First-principles data

MoSi2 (I4/mmm), 0.2 at.% excess Mo by PBEsol + dilute-defect thermodynamics (remark: the same calculation in r2SCAN missed its lab check on diffusion in compounds; may not be converged with the cell's size) -> Q_eff (Si vacancy, ∥ c, 300 °C), formation plus migration 2.17 eV